{"compound": "Ca2AgO6I", "space_group": "R3", "method": "DFT (PBEsol)", "atomic volume [A^3/atom]": 14.4}
{"compound": "VNiSi", "space_group": "Imma", "system": "on the lattice of NbNiSi", "method": "r2SCAN meta-GGA", "electron-phonon mass enhancement parameter λ": 0.528, "electron mean free path λ (300 K) [nm]": 2.396}
{"compound": "Zr2NbRuN4", "space_group": "Pmm2", "method": "HSE06 hybrid DFT", "calculated band gap [eV]": 0.00}
{"compound": "AlHf4N4", "space_group": "I4/m", "system": "on the lattice of ScHf4N4", "method": "TPSS", "mean density of states in a window of roughly ±0.2 eV centred on E_F [states/eV per atom]": 0.390}
{"compound": "MgCd5Se4Te2", "space_group": "P31m", "method": "PET-OMat-S+D3(BJ) (machine-learned potential)", "incompressibility [GPa]": 46}
{"compound": "SiGe4C", "space_group": "P3m1", "method": "DFT (PBEsol)", "lowest zone-centre optic mode frequency (negative when imaginary) [cm^-1]": 62.32}
{"compound": "SnGeSe2", "space_group": "Cm", "method": "r2SCAN meta-GGA", "calculated band gap [eV]": 0.32}
{"compound": "Ti3ZnO", "space_group": "P63/mmc", "method": "r2SCAN meta-GGA", "E_f [eV atom⁻¹]": -1.22}